Computed values

HSE06 ΔSCF on r2SCAN geometries run on α-GaN, complex formed by substitutional cadmium on the gallium site and substitutional oxygen on the nitrogen site, charge 0, atom: Cd with 3 N at 2.16 Å and 1 O at 2.28 Å, part of the defect (remark: such values missed their lab check, which had only other elements) finished: core-level Cd 3d binding-energy shift (relative to Cd on Ga's site at charge -1) = 0.85 eV
PBEsol ΔSCF on r2SCAN geometries run on cubic CdTe, complex formed by a vacancy on the tellurium sublattice and a vacancy on the tellurium sublattice, charge +2, atom: Cd with 3 Te at 2.74 to 2.78 Å, 3.6 Å from the defect (remark: such values missed their lab check, which had only other elements) finished: core-level Cd 3d binding-energy shift (relative to the perfect crystal) = 0.92 eV